Computed values

formula	case	method	remark	energy required to desorb the volatile reaction product [eV]
Si(100)-(2×1), with one H on each dimer atom	etch step (*Si)2(*SiH)SiH + Br(g) → (*Si)2(*SiH)Si• + HBr(g) (Br• taking H), 1.18 nm² cell	HSE06-D3(BJ)//r2SCAN+rVV10	not checked against measurements; the product is barely a minimum	0.34